Simulation summary

When MnFeC2O6 (R-3) (1 + 1 superlattice) is calculated with DFT (PBEsol) (remark: not the ground state), the volume is 9.8 Å³/atom.
We ran r2SCAN+rVV10 on an ultrathin sheet of GeBiSbTe4 (two layers, parallel, Te over Te) (remark: doubtful) and found that its electron affinity is 5.31 eV.
When TiPt$_{2}$NiSi$_{4}$ (Pm, No. 6) is calculated with MACE-MPA-0 (machine-learned potential), the formation energy is -0.58 eV/atom.
We ran DFT (PBEsol) on a sheet of NbSSe (180°-twisted bilayer, Se-on-S stacking) and found that its computed band gap is 0.00 eV.
When a sheet of WO2 (two layers, turned 180°, O over a hollow) is calculated with rev-vdW-DF2, the lattice constant a is 2.831 Å, the mean distance to the nearest neighbour is 2.051 Å, the height between the outermost atoms is 7.503 Å and the spacing of the two layers' centres is 5.024 Å.
We ran rev-vdW-DF2 on a sheet of MoSe$_{2}$ (bilayer, one layer rotated by 180°, Se at the hollow site) (remark: doubtful) and found that its binding energy of the two layers is 0.326 J/m².
When ScNbO$_{4}$ (Cmmm, No. 65) is calculated with r2SCAN meta-GGA, the electron effective mass is 0.89 m_e.
When a sheet of WSe2 (two layers, turned 180°, Se over Se) is calculated with HSE06@PBE, the ionization potential is 5.29 eV.
We ran optB88-vdW on HfCoNi (P-4m2) (2 + 2 superlattice) (remark: doubtful: it includes the strain energy of another functional's geometry) and found that its formation energy is -0.44 eV/atom.
When ScRu$_{3}$C (Pm$\bar{3}$m, No. 221) is calculated with MS2 (remark: doubtful: it includes the strain energy of another functional's geometry), the formation energy is -0.24 eV/atom.
We ran DFT (PBEsol) on Mg$_{3}$O$_{2}$Se (P$\bar{3}$m1, No. 164) and found that its volume is 12.7 Å³/atom.
We ran DFT (PBE) on CoNiCu$_{2}$ (P2/c, No. 13) (2/2 superlattice) and found that its formation energy is 0.05 eV/atom.
When HfZrCoP (P$\bar{1}$, No. 2) (2/2 superlattice) is calculated with DFT (PBE), the density of states within about 0.4 eV of the Fermi level is 0.796 states/eV per atom.
We ran DFT (PBEsol) on AgInS$_{2}$ (P$\bar{4}$m2, No. 115) and found that its formation energy is -0.43 eV/atom.
When Ga$_{4}$SbPAs$_{2}$ (Pc, No. 7) (2/2 superlattice) is calculated with PET-OMat-S (machine-learned potential), the bulk modulus is 57 GPa.
We ran HSE06 hybrid DFT on AlB$_{2}$P$_{2}$As (I$\bar{4}$m2, No. 119) and found that its computed band gap is 1.24 eV.
We ran DFT (PBE) on TaNbCN (P321, No. 150) (1/1 superlattice) and found that its computed band gap is 0.00 eV.
We ran rev-vdW-DF2 on a sheet of CoCl$_{2}$ (two stacked monolayers, same orientation, chlorine above deeper-lying chlorine) and found that its magnetic moment is 1.00 μB/atom.
When MnFeS$_{2}$O$_{8}$ (C2/m, No. 12) (1/1 superlattice) is calculated with LDA+U, the magnetic moment is 0.75 μB/atom.
When Al$_{2}$Ga$_{2}$P$_{3}$As (Pm, No. 6) (2/2 superlattice) is calculated with DFT (PBE), the density is 3.484 g/cm³, the mean distance to the nearest neighbour is 2.395 Å, the lattice constant a is 7.872 Å, the lattice constant b is 3.935 Å, the lattice constant c is 11.12 Å and the β of the conventional cell is 90.00 °.
We ran optB88-vdW on FeMnB$_{2}$ (Pmc2$_{1}$, No. 26) and found that its density of states within about 0.4 eV of the Fermi level is 0.579 states/eV per atom, its spin polarisation near the Fermi level is -42.01 % and its largest spin moment on one atom is 1.742 μB.
When YAuZn (I4mm, No. 107) is calculated with PW91+SOC (remark: doubtful), the density of states within about 0.4 eV of the Fermi level is 0.476 states/eV per atom.
We ran DFT (PBE) on NiPtFe$_{2}$ (P4/mmm, No. 123) (1/1 superlattice) and found that its magnetic moment is 1.64 μB/atom.
When BaAsBr (Cc, No. 9) is calculated with DFT (PBEsol), the lattice constant a is 9.663 Å, the lattice constant b is 4.937 Å, the lattice constant c is 9.638 Å, the density is 4.869 g/cm³, the mean distance to the nearest neighbour is 2.919 Å and the β of the conventional cell is 119.9 °.
When SnPbSSe (P3m1, No. 156) (1/1 superlattice) is calculated with DFT (PBE), the formation energy is -0.43 eV/atom.
When CuNiInSb (P2$_{1}$, No. 4) (2/2 superlattice) is calculated with DFT-LDA, the formation energy is -0.08 eV/atom.
When BaSrTi$_{2}$O$_{6}$ (P4/mmm, No. 123) (2/2 superlattice) is calculated with DFT (PBEsol) (remark: doubtful), the hole mass (harmonic mean over directions) is 1.178 m_e.
When Ga2InAlSb4 (P3m1) (1 + 1 superlattice) is calculated with MACE-MPA-0 (machine-learned potential), the elastic constant C44 is 20.85 GPa, the Poisson's ratio (Hill average) is 0.287, the Vickers hardness (empirical estimate) is 3.512 GPa, the longitudinal speed of sound in a polycrystal is 3.909 km/s, the transverse speed of sound in a polycrystal is 2.136 km/s and the elastic Debye temperature is 225.1 K.
We ran DFT-LDA on PbSnSeTe (P4/mmm, No. 123) and found that its volume is 29.4 Å³/atom.
We ran DFT (PBEsol) on A15 Nb3Pt (Pm-3n) and found that its density of states within about 0.4 eV of the Fermi level is 1.085 states/eV per atom.
We ran DFT (PBE) on SnPbSi$_{2}$CGe$_{3}$ (Pmm2, No. 25) (1/1 superlattice) and found that its volume is 23.4 Å³/atom.
We ran PW91 on Y$_{2}$TaNbO$_{8}$ (P1, No. 1) (2/2 superlattice) and found that its electron effective mass is 2.03 m_e.